Computed values

compound, symmetry, system, functional, remark, energy of cleavage [J/m^2]
monoclinic Bi2Sb2S3Te3, #6, "two-dimensional structure, 2 layers thick", PET-OMat-S+D3(BJ) (machine-learned potential), -, 0.34
NbS2, P-6m2, "sheet, 4 layers", rVV10, doubtful, 0.47
rhombohedral calcium mercury iodide Ca2HgI4, #166, "two-dimensional structure, 1-layer slab", rVV10, -, 0.24
Bi2Te3, R3m, "sheet, 2 layers", rVV10, -, 0.41
trigonal SnSiTe3, #162, "two-dimensional structure, 2 layers thick", r²SCAN+rVV10, -, 0.31
CdI2-type SiS2, P-3m1, "sheet, 2 layers", r²SCAN+D3(BJ), -, 0.34
CdAt2, R-3m, "sheet, 1 layer", r²SCAN+D3(BJ), -, 0.21
orthorhombic indium aluminum sulfide InAlS3, #36, "two-dimensional structure, 3 layers thick", rVV10, -, 0.35